Relaxed structures from a DFT study of interstitial F at the Ga core of the 30° Shockley partial in GaSb (F-43m)

They can include metastable forms and reference structures, such as a clean host or a free molecule. Learned potentials proposed many of the starting structures, and made any amorphous part.

The defect in the perfect supercell (FGa288Sb288, charge +3), relaxed in r2SCAN:
577
Lattice="22.5373 -21.2484 0 22.5373 21.2484 0 0 0 17.3492" pbc="T T T"
Sb 22.536 -18.593 0.001
Ga 25.041 -17.707 0.001
Sb 17.527 -15.05 0
Sb 25.041 -15.051 0.001
Ga 20.032 -14.166 0.001
Ga 27.547 -14.165 -0.001
Sb 12.52 -11.508 -0.001
Sb 20.028 -11.51 0.003
Sb 27.542 -11.508 0.001
Ga 15.024 -10.624 -0.001
Ga 22.532 -10.626 0.003
Sb 15.025 -7.967 0.001
Sb 22.537 -7.969 0.002
Ga 10.017 -7.083 0
Ga 17.53 -7.083 0.001
Ga 25.042 -7.086 -0.001
Sb 10.017 -4.426 0.001
Sb 17.53 -4.426 0.002
Sb 25.044 -4.428 0
Ga 5.008 -3.541 0
Ga 12.521 -3.542 0.001
Ga 20.034 -3.542 0
Sb 5.008 -0.885 0.001
Sb 12.521 -0.886 0.002
Sb 20.034 -0.885 0.001
Sb 27.546 -0.884 -0.001
Sb 42.569 -0.885 -0.001
Ga -0.001 -0.001 0
Ga 7.512 0.001 0.002
Ga 15.027 -0.006 0.005
Ga 22.538 0 -0.002
Sb 15.028 2.648 0.01
Sb 7.513 2.657 0.002
Sb 22.537 2.656 0
Sb 30.049 2.661 -0.002
Ga 10.019 3.54 0.003
Ga 17.53 3.541 0.003
Ga 40.065 3.541 -0.001
Sb 10.022 6.194 0.003
Sb 17.53 6.197 0.004
Sb 25.041 6.198 -0.002
Ga 12.524 7.094 0.009
Ga 20.033 7.082 0.001
Ga 35.057 7.084 -0.001
Sb 12.51 9.746 0.008
Sb 20.042 9.738 0.006
Ga 15.014 10.617 0.006
Ga 22.542 10.625 0.001
Ga 30.049 10.625 -0.002
Sb 30.05 13.281 -0.001
Sb 25.041 16.822 -0.001
Ga 21.285 -17.708 2.169
Sb 21.284 -15.051 2.17
Sb 28.8 -15.049 2.169
Ga 16.276 -14.165 2.168
Ga 23.789 -14.167 2.169
Sb 16.273 -11.509 2.169
Sb 23.788 -11.51 2.171
Sb 31.306 -11.508 2.168
Ga 11.268 -10.623 2.168
Ga 18.776 -10.624 2.169
Ga 26.294 -10.627 2.169
Sb 11.269 -7.967 2.169
Sb 18.781 -7.968 2.17
Sb 26.298 -7.97 2.167
Sb 33.806 -7.973 2.163
Ga 13.773 -7.083 2.169
Ga 21.285 -7.083 2.169
Ga 28.807 -7.09 2.157
Ga 36.31 -7.088 2.164
Sb 6.261 -4.426 2.169
Sb 13.774 -4.427 2.17
Sb 21.286 -4.427 2.17
Sb 28.8 -4.43 2.164
Sb 36.309 -4.429 2.164
Ga 8.765 -3.541 2.17
Ga 16.278 -3.543 2.171
Ga 23.791 -3.542 2.166
Ga 31.304 -3.541 2.164
Ga 38.813 -3.543 2.164
Sb 1.252 -0.885 2.169
Sb 8.765 -0.885 2.171
Sb 16.279 -0.887 2.175
Sb 23.79 -0.886 2.168
Sb 31.301 -0.883 2.165
Sb 38.813 -0.886 2.165
Ga 3.756 0 2.17
Ga 11.27 -0.001 2.171
Ga 18.782 0 2.17
Ga 26.294 0.001 2.166
Ga 33.806 0 2.164
Ga 41.318 -0.001 2.167
Sb 3.756 2.656 2.17
Sb 11.27 2.654 2.173
Sb 18.782 2.656 2.172
Sb 26.294 2.658 2.167
Sb 33.805 2.658 2.166
Sb 41.317 2.656 2.168
Ga 6.261 3.543 2.17
Ga 13.774 3.541 2.174
Ga 21.286 3.541 2.169
Ga 28.796 3.546 2.165
Ga 36.309 3.542 2.166
Sb 13.772 6.196 2.176
Sb 21.286 6.197 2.17
Sb 28.797 6.202 2.166
Sb 36.309 6.199 2.167
Ga 8.769 7.083 2.169
Ga 16.276 7.083 2.172
Ga 23.789 7.083 2.167
Ga 31.301 7.084 2.166
Sb 16.278 9.74 2.172
Sb 23.792 9.739 2.17
Sb 31.302 9.741 2.167
Ga 11.281 10.615 2.187
Ga 18.781 10.623 2.17
Ga 26.294 10.625 2.168
Sb 18.783 13.28 2.167
Sb 26.295 13.281 2.167
Ga 21.286 14.165 2.166
Ga 28.798 14.166 2.168
Sb 21.285 16.822 2.166
Ga 23.789 17.707 2.168
Sb 22.537 -18.592 4.338
Ga 25.042 -17.707 4.338
Sb 17.527 -15.05 4.337
Sb 25.042 -15.051 4.338
Ga 20.032 -14.166 4.337
Ga 27.548 -14.165 4.338
Sb 12.519 -11.508 4.337
Sb 20.028 -11.51 4.337
Sb 27.548 -11.509 4.339
Ga 15.023 -10.624 4.338
Ga 22.531 -10.625 4.335
Ga 30.058 -10.628 4.333
Sb 15.024 -7.967 4.338
Sb 22.539 -7.968 4.338
Sb 30.052 -7.97 4.334
Ga 10.017 -7.082 4.337
Ga 17.529 -7.084 4.338
Ga 25.046 -7.085 4.335
Ga 32.56 -7.089 4.329
Sb 10.017 -4.426 4.339
Sb 17.531 -4.428 4.34
Sb 25.043 -4.428 4.336
Sb 32.554 -4.429 4.334
Sb 40.065 -4.427 4.334
Ga 5.008 -3.541 4.337
Ga 12.522 -3.543 4.338
Ga 20.035 -3.542 4.338
Ga 27.549 -3.545 4.332
Ga 35.058 -3.544 4.333
Sb 5.008 -0.885 4.338
Sb 12.523 -0.888 4.339
Sb 20.035 -0.886 4.339
Sb 27.547 -0.886 4.334
Sb 35.057 -0.885 4.333
Sb 42.569 -0.885 4.336
Ga 0 0 4.337
Ga 7.513 0.001 4.339
Ga 15.025 0.002 4.341
Ga 22.538 -0.001 4.336
Ga 30.048 0.006 4.33
Ga 37.562 0 4.334
Sb 7.513 2.657 4.34
Sb 15.024 2.659 4.346
Sb 22.539 2.655 4.338
Sb 30.048 2.662 4.333
Sb 37.561 2.657 4.335
Ga 10.018 3.544 4.339
Ga 17.528 3.543 4.34
Ga 25.041 3.542 4.335
Ga 32.553 3.543 4.333
Ga 40.065 3.541 4.336
Sb 10.018 6.199 4.342
Sb 17.528 6.198 4.342
Sb 25.042 6.199 4.336
Sb 32.553 6.2 4.335
Ga 12.525 7.086 4.346
Ga 20.031 7.083 4.338
Ga 27.545 7.085 4.335
Ga 35.057 7.084 4.335
Sb 20.03 9.739 4.341
Sb 27.547 9.741 4.336
Ga 15.023 10.619 4.342
Ga 22.535 10.624 4.337
Ga 30.051 10.625 4.336
Sb 15.024 13.278 4.336
Sb 22.541 13.28 4.334
Sb 30.05 13.281 4.337
Ga 17.527 14.163 4.334
Ga 25.044 14.166 4.335
Sb 25.041 16.822 4.336
Ga 20.032 17.706 4.335
Sb 12.518 9.741 4.367
Ga 21.284 -17.708 6.505
Sb 21.283 -15.052 6.506
Sb 28.799 -15.05 6.508
Ga 16.277 -14.165 6.505
Ga 23.788 -14.167 6.506
Sb 16.275 -11.508 6.506
Sb 23.779 -11.511 6.503
Sb 31.319 -11.506 6.494
Ga 11.268 -10.623 6.506
Ga 18.779 -10.625 6.506
Ga 26.282 -10.627 6.5
Sb 11.269 -7.967 6.507
Sb 18.781 -7.968 6.507
Sb 26.297 -7.969 6.505
Sb 33.809 -7.985 6.489
Ga 13.773 -7.083 6.507
Ga 21.286 -7.084 6.505
Ga 28.806 -7.089 6.509
Ga 36.308 -7.087 6.507
Sb 6.26 -4.426 6.506
Sb 13.774 -4.427 6.508
Sb 21.287 -4.427 6.507
Sb 28.8 -4.428 6.503
Sb 36.31 -4.428 6.502
Ga 8.764 -3.542 6.507
Ga 16.278 -3.543 6.507
Ga 23.792 -3.543 6.505
Ga 31.3 -3.529 6.495
Ga 38.813 -3.543 6.503
Sb 1.252 -0.885 6.505
Sb 8.765 -0.885 6.508
Sb 16.279 -0.888 6.508
Sb 23.791 -0.886 6.506
Sb 31.3 -0.874 6.498
Sb 38.813 -0.885 6.503
Ga 3.756 0 6.507
Ga 11.27 -0.003 6.506
Ga 18.782 0 6.507
Ga 26.295 0 6.502
Ga 33.806 0.003 6.501
Ga 41.318 0 6.504
Sb 3.756 2.656 6.508
Sb 11.271 2.652 6.506
Sb 18.782 2.656 6.508
Sb 26.294 2.657 6.504
Sb 33.806 2.66 6.502
Sb 41.317 2.656 6.505
Ga 6.261 3.542 6.508
Ga 21.285 3.541 6.505
Ga 28.797 3.544 6.503
Ga 36.31 3.543 6.503
Ga 13.771 3.552 6.513
Sb 13.765 6.21 6.524
Sb 21.286 6.197 6.506
Sb 28.797 6.2 6.504
Sb 36.309 6.2 6.504
Ga 8.767 7.086 6.512
Ga 16.27 7.086 6.507
Ga 23.789 7.083 6.504
Ga 31.301 7.084 6.503
Sb 16.264 9.742 6.52
Sb 23.792 9.739 6.503
Sb 31.302 9.741 6.505
Ga 18.769 10.622 6.508
Ga 26.294 10.625 6.503
Sb 18.787 13.279 6.5
Sb 26.294 13.281 6.505
Ga 21.288 14.165 6.501
Ga 28.798 14.166 6.505
Sb 21.285 16.822 6.504
Ga 23.789 17.707 6.504
Ga 11.31 10.595 6.579
Ga 30.029 -10.636 8.636
Ga 32.557 -7.059 8.631
Sb 22.535 -18.593 8.675
Ga 25.04 -17.709 8.675
Sb 25.038 -15.052 8.676
Sb 17.528 -15.049 8.674
Ga 20.033 -14.166 8.675
Ga 27.544 -14.168 8.675
Sb 12.52 -11.508 8.675
Sb 20.031 -11.51 8.675
Sb 27.525 -11.51 8.668
Ga 15.024 -10.624 8.675
Ga 22.535 -10.626 8.675
Sb 15.025 -7.967 8.676
Sb 22.537 -7.969 8.674
Sb 30.056 -7.972 8.678
Ga 10.016 -7.083 8.675
Ga 17.53 -7.083 8.675
Ga 25.042 -7.086 8.673
Sb 10.017 -4.426 8.676
Sb 17.531 -4.427 8.677
Sb 25.045 -4.428 8.674
Sb 32.548 -4.406 8.663
Sb 40.066 -4.428 8.672
Ga 5.008 -3.542 8.674
Ga 12.521 -3.542 8.676
Ga 20.035 -3.542 8.675
Ga 27.549 -3.54 8.67
Ga 35.059 -3.539 8.669
Sb 5.008 -0.886 8.676
Sb 12.521 -0.885 8.677
Sb 20.035 -0.886 8.676
Sb 27.547 -0.883 8.671
Sb 35.058 -0.881 8.67
Sb 42.57 -0.885 8.672
Ga -0.001 -0.001 8.674
Ga 7.512 0.001 8.676
Ga 15.026 -0.003 8.675
Ga 22.539 0 8.674
Ga 30.05 0.003 8.671
Ga 37.563 0.003 8.671
Sb 7.513 2.657 8.678
Sb 15.027 2.652 8.675
Sb 22.538 2.656 8.675
Sb 30.049 2.66 8.672
Sb 37.562 2.66 8.672
Ga 10.021 3.539 8.671
Ga 17.528 3.544 8.675
Ga 25.041 3.542 8.672
Ga 32.554 3.543 8.671
Ga 40.067 3.543 8.673
Sb 10.035 6.191 8.668
Sb 17.527 6.199 8.676
Sb 25.041 6.198 8.673
Sb 32.554 6.2 8.673
Ga 20.03 7.083 8.673
Ga 27.544 7.084 8.672
Ga 35.058 7.084 8.673
Ga 12.52 7.162 8.678
Sb 20.038 9.739 8.67
Sb 27.545 9.741 8.673
Ga 14.948 10.597 8.672
Ga 22.54 10.624 8.67
Ga 30.049 10.625 8.673
Sb 15.039 13.264 8.662
Sb 22.537 13.281 8.673
Sb 30.05 13.281 8.675
Ga 17.533 14.162 8.665
Ga 25.041 14.166 8.673
Sb 25.041 16.822 8.674
Ga 20.032 17.706 8.671
Sb 12.428 9.805 8.845
Ga 21.286 -17.706 10.844
Sb 28.781 -15.069 10.848
Sb 21.285 -15.05 10.844
Ga 16.277 -14.165 10.843
Ga 23.789 -14.166 10.845
Sb 31.222 -11.57 10.793
Sb 16.276 -11.508 10.844
Sb 23.788 -11.51 10.844
Ga 11.268 -10.624 10.843
Ga 18.78 -10.625 10.844
Sb 11.269 -7.967 10.844
Sb 18.782 -7.968 10.845
Sb 26.293 -7.973 10.84
Sb 33.838 -7.871 10.787
Ga 13.773 -7.083 10.844
Ga 21.287 -7.084 10.844
Ga 28.795 -7.08 10.845
Ga 36.345 -7.059 10.817
Sb 6.26 -4.426 10.844
Sb 13.774 -4.426 10.845
Sb 21.288 -4.428 10.844
Sb 28.802 -4.423 10.837
Sb 36.321 -4.406 10.841
Ga 8.764 -3.541 10.844
Ga 16.278 -3.542 10.844
Ga 23.793 -3.543 10.842
Ga 38.822 -3.528 10.84
Sb 1.248 -0.889 10.843
Sb 8.764 -0.885 10.845
Sb 16.278 -0.886 10.846
Sb 23.791 -0.886 10.843
Sb 31.302 -0.883 10.839
Sb 38.819 -0.874 10.84
Ga 3.752 -0.007 10.844
Ga 11.268 0.001 10.845
Ga 18.781 0 10.844
Ga 26.295 0 10.84
Ga 33.806 0.002 10.84
Ga 41.323 0.005 10.841
Sb 3.747 2.647 10.845
Sb 11.268 2.657 10.846
Sb 18.78 2.657 10.845
Sb 26.294 2.657 10.841
Sb 33.806 2.659 10.84
Sb 41.319 2.661 10.842
Ga 6.25 3.529 10.845
Ga 13.774 3.539 10.839
Ga 21.284 3.542 10.842
Ga 28.797 3.543 10.84
Ga 36.31 3.543 10.841
Sb 13.771 6.191 10.826
Sb 21.284 6.198 10.843
Sb 28.797 6.2 10.841
Sb 36.309 6.2 10.842
Ga 8.751 7.042 10.823
Ga 16.271 7.086 10.845
Ga 23.788 7.083 10.841
Ga 31.301 7.084 10.841
Sb 16.282 9.742 10.822
Sb 23.789 9.739 10.841
Sb 31.302 9.741 10.842
Ga 18.782 10.622 10.835
Ga 26.293 10.625 10.841
Sb 18.779 13.279 10.84
Sb 26.293 13.281 10.842
Ga 21.282 14.164 10.841
Ga 28.797 14.166 10.842
Sb 21.283 16.82 10.841
Ga 23.787 17.704 10.842
Ga 26.296 -10.633 10.856
Ga 31.31 -3.541 10.851
Ga 33.585 -10.467 11.228
F 32.636 -9.794 12.864
Sb 22.534 -18.594 13.013
Ga 25.038 -17.71 13.014
Sb 25.039 -15.054 13.014
Sb 17.528 -15.049 13.012
Ga 20.033 -14.165 13.013
Ga 27.538 -14.155 13.014
Sb 12.52 -11.508 13.012
Sb 20.032 -11.509 13.013
Sb 27.552 -11.503 13.024
Ga 15.024 -10.624 13.012
Ga 22.537 -10.626 13.012
Ga 30.089 -10.624 12.993
Sb 15.025 -7.967 13.013
Sb 22.539 -7.969 13.013
Sb 30.043 -7.963 13.005
Ga 10.016 -7.082 13.012
Ga 17.53 -7.083 13.012
Ga 25.046 -7.087 13.01
Ga 32.566 -7.125 12.989
Sb 10.017 -4.426 13.013
Sb 17.531 -4.427 13.014
Sb 25.046 -4.429 13.011
Sb 32.55 -4.437 13.018
Sb 40.066 -4.428 13.008
Ga 5.008 -3.542 13.012
Ga 12.521 -3.541 13.013
Ga 20.035 -3.542 13.012
Ga 27.551 -3.544 13.008
Ga 35.045 -3.54 13.008
Sb 5.008 -0.886 13.013
Sb 12.521 -0.885 13.014
Sb 20.034 -0.886 13.013
Sb 27.547 -0.886 13.01
Sb 35.06 -0.882 13.008
Sb 42.569 -0.886 13.01
Ga -0.002 -0.002 13.012
Ga 7.512 0 13.014
Ga 15.025 0.001 13.013
Ga 22.538 -0.001 13.011
Ga 30.051 0.002 13.007
Ga 37.563 0.003 13.009
Sb 7.513 2.656 13.014
Sb 15.023 2.657 13.014
Sb 22.537 2.656 13.012
Sb 30.049 2.659 13.009
Sb 37.562 2.66 13.01
Ga 17.527 3.543 13.013
Ga 25.041 3.542 13.009
Ga 32.554 3.543 13.008
Ga 40.067 3.543 13.011
Ga 10.017 3.552 13.013
Sb 10.017 6.206 13.012
Sb 17.528 6.198 13.012
Sb 25.041 6.198 13.01
Sb 32.553 6.2 13.01
Ga 12.545 7.044 13.014
Ga 20.031 7.084 13.011
Ga 27.544 7.084 13.009
Ga 35.058 7.084 13.01
Sb 20.031 9.74 13.01
Sb 27.545 9.74 13.01
Ga 15.069 10.613 13.01
Ga 22.535 10.624 13.009
Ga 30.049 10.625 13.01
Sb 15.017 13.277 13.007
Sb 22.537 13.28 13.009
Sb 30.05 13.281 13.011
Ga 17.519 14.161 13.007
Ga 25.041 14.165 13.01
Sb 25.04 16.821 13.011
Ga 20.032 17.705 13.009
Sb 12.604 9.68 13.06
Ga 11.267 10.623 15.145
Ga 21.284 -17.708 15.181
Sb 21.283 -15.052 15.182
Sb 28.794 -15.055 15.179
Ga 16.277 -14.165 15.18
Ga 23.788 -14.167 15.182
Sb 16.276 -11.508 15.181
Sb 23.781 -11.511 15.186
Sb 31.3 -11.521 15.184
Ga 11.268 -10.624 15.18
Ga 18.78 -10.624 15.181
Ga 26.285 -10.632 15.177
Sb 11.269 -7.967 15.181
Sb 18.782 -7.968 15.182
Sb 26.293 -7.972 15.183
Sb 33.816 -7.964 15.181
Ga 13.773 -7.083 15.181
Ga 21.287 -7.084 15.18
Ga 28.797 -7.083 15.167
Ga 36.309 -7.08 15.184
Sb 6.26 -4.427 15.181
Sb 13.773 -4.426 15.182
Sb 21.288 -4.427 15.182
Sb 28.802 -4.424 15.18
Sb 36.312 -4.423 15.173
Ga 8.764 -3.542 15.182
Ga 16.278 -3.542 15.181
Ga 23.793 -3.543 15.179
Ga 31.306 -3.533 15.171
Ga 38.814 -3.539 15.175
Sb 1.251 -0.887 15.181
Sb 8.764 -0.886 15.183
Sb 16.277 -0.886 15.183
Sb 23.791 -0.886 15.18
Sb 31.301 -0.877 15.18
Sb 38.815 -0.883 15.177
Ga 3.755 -0.002 15.181
Ga 11.268 0 15.182
Ga 18.781 0 15.181
Ga 26.295 0 15.177
Ga 33.806 0.001 15.176
Ga 41.319 0.001 15.179
Sb 3.754 2.653 15.182
Sb 11.268 2.656 15.182
Sb 18.781 2.656 15.182
Sb 26.294 2.657 15.179
Sb 33.806 2.659 15.178
Sb 41.317 2.657 15.18
Ga 6.258 3.54 15.181
Ga 13.777 3.53 15.192
Ga 21.284 3.542 15.18
Ga 28.797 3.543 15.177
Ga 36.31 3.543 15.178
Sb 13.778 6.181 15.198
Sb 21.285 6.198 15.18
Sb 28.797 6.2 15.178
Sb 36.309 6.2 15.18
Ga 8.761 7.082 15.189
Ga 16.277 7.082 15.183
Ga 23.788 7.083 15.178
Ga 31.301 7.084 15.178
Sb 16.293 9.739 15.195
Sb 23.789 9.739 15.179
Sb 31.301 9.741 15.179
Ga 18.792 10.623 15.187
Ga 26.293 10.625 15.178
Sb 18.781 13.28 15.176
Sb 26.293 13.281 15.179
Ga 21.284 14.165 15.177
Ga 28.797 14.165 15.18
Sb 21.285 16.822 15.179
Ga 23.789 17.706 15.18
Ga 30.054 -10.637 17.342
Sb 30.057 -7.974 17.337
Ga 32.566 -7.083 17.338
Sb 32.552 -4.424 17.345
Sb 40.065 -4.427 17.345
Ga 27.549 -3.541 17.345
Ga 35.058 -3.544 17.342
Sb 35.058 -0.885 17.345
Ga 30.049 0.005 17.347
Ga 37.562 0 17.346
Sb 37.561 2.657 17.347
Ga 25.041 3.542 17.346
Ga 32.554 3.543 17.346
Sb 32.553 6.2 17.347
Ga 27.544 7.085 17.346
Sb 27.545 9.741 17.347
Sb 15.03 13.277 17.347
Sb 22.538 13.281 17.347
Ga 17.531 14.163 17.347
Ga 25.041 14.166 17.347
Ga 20.032 17.706 17.347
